{"compound": "In₂GaN₃", "space_group": "P31m", "system": "neutral Ga vacancy (V_Ga), supercell of 36 atoms", "method": "r²SCAN", "remark": "doubtful", "k (193 nm)": 1.115}